Task: estimate the r2SCAN meta-GGA result for a neutral Co vacancy in Y3CoNi2 (space group P4/mmm) (24-atom cell).
Answer: density of states within about 0.4 eV of the Fermi energy 0.600 states/eV per atom

Q: What does r2SCAN meta-GGA give for a neutral Mg interstitial in Mg3RuRh2Sn3 (space group P-62m) (27-atom cell)?
A: The density of states within about 0.4 eV of the Fermi energy is 0.404 states/eV per atom.